At the HSE06 level, a (021)-oriented orthorhombic C12H12HoNaO12 surface in C2221, No. 20 (outermost layer HO (out of CHO2), subsurface O, half a layer of O, CO (out of CHO2) and C2H2, from the bulk band edges) (remark: 4f levels left out) shows an electron affinity of 3.74 eV.
At the HSE06 level, a (110)-oriented tetragonal Pb3O4 surface in P42/mbc, No. 135 (outermost layer Pb, subsurface O, from the bulk band edges) shows an electron affinity of 3.24 eV.
According to HSE06, a (001)-oriented monoclinic NaLaNiWO6 surface in P21/m, No. 11 (outermost layer half a layer of Na2O2, subsurface WO2, from the bulk band edges) has an electron affinity of 1.67 eV.
At the r2SCAN level, a (11-20)-oriented rhombohedral ZnGaPS surface in R3m, No. 160 (outermost layer ZnGaPS, subsurface ZnGaPS, from the bulk band edges) shows an electron affinity of 3.48 eV.
At the r2SCAN level, a (11-2)-oriented beta-OsP4 surface (outermost layer 2 P, subsurface 3 P, from the bulk band edges) shows an electron affinity of 4.28 eV.
According to HSE06, a (001)-oriented orthorhombic PbVO3Cl surface in Pnma, No. 62 (outermost layer O, subsurface PbO2, from the bulk band edges) has an electron affinity of 4.90 eV.
According to HSE06, a (110)-oriented tetragonal MgCd4O5 surface in I-4, No. 82 (outermost layer half a layer of O, subsurface Cd and O, from the bulk band edges) has an electron affinity of 4.74 eV.
According to HSE06, a (100)-oriented tetragonal Rb3MnH5 surface in I4/mcm, No. 140 (outermost layer Rb, subsurface 2 H, from the bulk band edges) has an electron affinity of -1.14 eV.
At the r2SCAN level, a (010)-oriented orthorhombic BaAl2O4 surface in P212121, No. 19 (outermost layer 2 Al, subsurface 2 O, from the bulk band edges) shows an electron affinity of 1.92 eV.
According to r2SCAN+rVV10, the (100) surface of Bi2O2(TeO3) in Aem2 (ending in 2 O over Bi, from the bulk band edges) has an electron affinity of 3.15 eV.
At the r2SCAN+rVV10 level, a (10-1)-oriented monoclinic Sr5CaSe6 surface in C2/m, No. 12 (outermost layer Sr5CaSe6, subsurface Sr5CaSe6, from the bulk band edges) shows an electron affinity of 2.24 eV.
According to r2SCAN, a (001)-oriented monoclinic Ba3NF3 surface in P21/m, No. 11 (outermost layer Ba, subsurface F, from the bulk band edges) has an electron affinity of 0.99 eV.